- Bi3SbSe6 [R3m, #160]: PBE0 calculated direct band gap 0.836 eV
- SnSe2, nanosheet: AM05 calculated direct band gap 1.134 eV
- KLiTa2O6 [Pmm2]: LAK calculated direct band gap 3.013 eV
- GeScSbSe4 [I-4m2, #119]: LDA (remark: doubtful: the gap is so narrow that the bands may be crossed or inverted) calculated direct band gap 0.086 eV
- CdPtCl6 [R-3m, #166]: HSE06@PBE calculated direct band gap 3.178 eV
- high-temperature clinoenstatite (MgSiO3): HSE06@PBE calculated direct band gap 6.899 eV; vs observed: MgSiO3 (enstatite, Pbca): band gap = 8.8 eV (300 K, normal-incidence specular reflectance)
- ZnInAlO4 [Imma, #74], -4.5% uniaxial strain along [010]: GLLB-SC calculated direct band gap 4.481 eV
- tetragonal SrMoO4: HSE06@PBE calculated direct band gap 5.523 eV
- V3GeTe5Se [Fmm2, #42], +4.5% shear strain between [010] and [001]: PBE0 calculated direct band gap 1.470 eV
- tetragonal rutile SnO2: HSE06 calculated direct band gap 2.271 eV; vs observed: band gap = 3.5 eV (rutile)
- InGaPAs [R3m, #160], +1% biaxial strain in the (0001) plane, other dimensions held: r²SCAN+D3(BJ) calculated direct band gap 0.313 eV
- CuInAl4S8 [R3m, #160]: LDA calculated direct band gap 0.968 eV
- MgCdSnGeO6 [R3]: GW (G0W0@PBE) calculated direct band gap 3.245 eV
- 2H delafossite AuAlO2: PBEsol+D3(BJ) calculated direct band gap 1.698 eV
- Ge2ZrHfO6 [P4/mmm, #123]: r²SCAN calculated direct band gap 1.831 eV
- GeBi3SbSe7 [P3m1]: rev-vdW-DF2 calculated direct band gap 0.179 eV